Computed values

amorphous multicomponent oxide with In, Ga and Zn cations in a mole ratio of 5:1:6, O atom (bonded to 1 In, 1 Ga and 2 Zn; 3.20 Å from the defect) at an O vacancy holding two H (charge 0; as two H on metals; the missing O was bonded to 1 In and 3 Zn; nearest metals Zn at 1.9 Å, Zn at 1.9 Å, In at 2.1 Å, Zn at 2.2 Å and In at 3.6 Å)
functional: r2SCAN meta-GGA
remark: not checked against measurements; a learned potential made the glass; with the core hole its sign may differ
initial-state O 1s binding-energy shift (relative to its element's mean in the defect-free film): 0.15 eV
initial-state O 1s binding-energy shift (relative to the same atom without the defect): -0.04 eV

amorphous InGaZnO4 of low density (4.75 g/cm³), O atom (bonded to 4 In; 3.47 Å from the defect) at interstitial H (charge -1; as a hydroxyl; nearest metals Ga at 2.5 Å, Zn at 2.7 Å, In at 2.8 Å, In at 3.1 Å and In at 3.1 Å)
functional: r2SCAN meta-GGA
remark: not checked against measurements; a learned potential made the glass; metals trap two of the electrons, and in HSE06 such forms are almost never as stable as charge +1; includes a lasting rearrangement of the glass; without the cell's charged background, about 0.2 eV higher per unit of positive charge; with the core hole its sign may differ
initial-state O 1s binding-energy shift (relative to its element's mean in the defect-free film): 0.43 eV
initial-state O 1s binding-energy shift (relative to the same atom without the defect): 0.31 eV

amorphous multicomponent oxide with In, Ga and Zn cations in a mole ratio of 2:1:2, O atom (bonded to 3 In and 1 Zn; 2.54 Å from the defect) at interstitial H (charge -1; as H on metal; nearest metals Zn at 1.8 Å, In at 1.9 Å, Zn at 2.4 Å, In at 3.3 Å and Zn at 3.4 Å)
functional: r2SCAN meta-GGA
remark: not checked against measurements; a learned potential made the glass; usually not the lowest form at this charge; without the cell's charged background, about 0.2 eV higher per unit of positive charge; with the core hole its sign may differ
initial-state O 1s binding-energy shift (relative to its element's mean in the defect-free film): -0.39 eV
initial-state O 1s binding-energy shift (relative to the same atom without the defect): -0.24 eV

amorphous multicomponent oxide with In, Ga and Zn cations in a mole ratio of 1:1:4, O atom (bonded to 1 In, 1 Ga and 2 Zn; 3.73 Å from the defect) at an O vacancy (charge +2; the missing O was bonded to 2 In, 1 Ga and 1 Zn; nearest metals In at 1.9 Å, Zn at 2.0 Å, Ga at 2.4 Å, In at 2.6 Å and Zn at 3.2 Å)
functional: r2SCAN meta-GGA
remark: not checked against measurements; a learned potential made the glass; without the cell's charged background, about 0.2 eV higher per unit of positive charge; with the core hole its sign may differ
initial-state O 1s binding-energy shift (relative to its element's mean in the defect-free film): 0.34 eV
initial-state O 1s binding-energy shift (relative to the same atom without the defect): -0.41 eV